Crystal & Symmetry & Case & Functional & Formation energy in the 0 charge state with the Fermi level at the valence band maximum [eV] & Formation energy in the -1 charge state with the Fermi level at the valence band maximum [eV] \\
\hline
monoclinic Ag$_{3}$SbSe$_{2}$S$_{2}$ & #5 & vacancy on the Ag sublattice, 4c site (0.22, 0.34, 0.27), most favorable growth conditions for this defect & r²SCAN+rVV10 with HSE06 band edges & 1.02 & 1.06 \\